formula; space group; case; functional; result
beta-quartz GeO2; P6222; at 12 GPa; GLLB-SC; CBM effective mass 0.46 mₑ
Hf5 N5 O2; C2/m; -0.8% biaxial strain in the (001) plane; PBE; cell volume per atom 12 Å³ per atom